Calculated properties

formula  space group  system  method  result
AuMgSr4  P2_1/m, #11  197Au Mössbauer spectroscopy  r2SCAN meta-GGA  ΔEQ(Au) 0.78 mm/s; Vzz at the Au nucleus 6.54 ×10²¹ V/m²; asymmetry parameter of the electric field gradient at Au 0.91
Sc4IrAg3  R-3m  193Ir Mössbauer spectrum  r2SCAN meta-GGA  ΔEQ(Ir) 1.32 mm/s; Vzz at the Ir nucleus 8.59 ×10²¹ V/m²; asymmetry parameter of the electric field gradient at Ir 0.00
Zr2PdAu  Pmc21  197Au Mössbauer spectrum  r2SCAN meta-GGA  ΔEQ(Au) 2.75 mm/s; Vzz at the Au nucleus 25.9 ×10²¹ V/m²; asymmetry parameter of the electric field gradient at Au 0.10
Cu2Ga2IrPdTi2  P-4m2, #115  193Ir Mössbauer spectroscopy  r2SCAN meta-GGA  ΔEQ(Ir) 0.17 mm/s; Vzz at the Ir nucleus 1.10 ×10²¹ V/m²; asymmetry parameter of the electric field gradient at Ir 0.00
Sr4AuSb2  R-3m  197Au Mössbauer spectrum  r²SCAN+rVV10  ΔEQ(Au) -0.28 mm/s; Vzz at the Au nucleus -2.66 ×10²¹ V/m²; asymmetry parameter of the electric field gradient at Au 0.00
AgAu2Sn  Pmmn, #59  197Au Mössbauer spectroscopy  r2SCAN meta-GGA  ΔEQ(Au) -0.76 mm/s; Vzz at the Au nucleus -7.02 ×10²¹ V/m²; asymmetry parameter of the electric field gradient at Au 0.39
IrNiSc2  P4/mmm, #123  193Ir Mössbauer spectroscopy  r2SCAN meta-GGA  ΔEQ(Ir) -1.15 mm/s; Vzz at the Ir nucleus -7.48 ×10²¹ V/m²; asymmetry parameter of the electric field gradient at Ir 0.00
Y2MgAu4In  P4/mmm  197Au Mössbauer spectrum  r2SCAN meta-GGA  ΔEQ(Au) 0.12 mm/s; Vzz at the Au nucleus 1.11 ×10²¹ V/m²; asymmetry parameter of the electric field gradient at Au 0.33
Ir2Ta5Ti  P-4m2, #115  193Ir Mössbauer spectroscopy  r2SCAN meta-GGA  ΔEQ(Ir) 0.64 mm/s; Vzz at the Ir nucleus 3.75 ×10²¹ V/m²; asymmetry parameter of the electric field gradient at Ir 0.83
AuLaSSe2Sr  Cmcm, #63  197Au Mössbauer spectroscopy  r²SCAN+rVV10  ΔEQ(Au) -0.91 mm/s; Vzz at the Au nucleus -7.57 ×10²¹ V/m²; asymmetry parameter of the electric field gradient at Au 0.90
AuBa2F2Te2  P-4m2, #115  197Au Mössbauer spectroscopy  r²SCAN+rVV10  ΔEQ(Au) 0.58 mm/s; Vzz at the Au nucleus 5.49 ×10²¹ V/m²; asymmetry parameter of the electric field gradient at Au 0.00
AuBaRhSb2  P4/nmm, #129  197Au Mössbauer spectroscopy  r²SCAN+rVV10  ΔEQ(Au) -0.96 mm/s; Vzz at the Au nucleus -9.04 ×10²¹ V/m²; asymmetry parameter of the electric field gradient at Au 0.00